DFT results

DFT-PBEsol run on Pt3SO3 (R-3c) (remark: doubtful: the cell and its end members may not have kept one structure) finished: energy of mixing from Pt3O4 and Pt3S4 in the Pm-3n structure = 50.92 meV/atom